DFT results

tetragonal Al2ZnTi3 (#123) / PBEsol+DMFT / computed bandgap energy 0.00 eV